Simulation summary

According to DFT-HSE06, RhCoZnAl [F-43m] has a theoretical energy gap of 0.00 eV.